Task: estimate the HSE06 hybrid DFT result for rhombohedral indium monoselenide.
Answer: calculated band gap 0.99 eV
Experimentally, it has a band gap of 1.29 eV (γ).

Q: What does HSE06 hybrid DFT give for BeZnSe2 [I-42d, no. 122]?
A: The calculated band gap is 3.61 eV.